1. tetragonal Sc₄SnGe₂ (I4̄2d): r2SCAN Re(ε) at 633 nm 4.6, imaginary relative permittivity (2nk) at 633 nm 20
2. orthorhombic Sr₂Ge₃ (Cmcm): r2SCAN Re(ε) at 633 nm -1.1, imaginary relative permittivity (2nk) at 633 nm 12
3. tetragonal VMnRh₄Ga₂ (P4/mmm): r2SCAN Re(ε) at 633 nm 11, imaginary relative permittivity (2nk) at 633 nm 25
4. tetragonal Sr₂Au₄Zn₃Ge (P4̄m2): r2SCAN Re(ε) at 633 nm -17, imaginary relative permittivity (2nk) at 633 nm 20